Calculated properties

Formula & Space group & Functional & Remark & Excess enthalpy over a mechanical mixture of P2/m ZrTa₂Mo₃C₆ and P2/m ZrNb₂Mo₃C₆ [meV/atom] \\
\hline
monoclinic Mo₃NbTaZrC₆ & Pm & rSCAN & doubtful: it includes the strain energy of another functional's geometry & -1.031 \\